DFT results

formula, symmetry, method, theoretical density [g/cm^3], energy relative to competing phases [meV/atom], E_coh [eV atom⁻¹], D(EF) [per eV per atom]
MgTi₃N₄, Pm3̄m, r²SCAN, 4.90, 7, 6.13, 0.24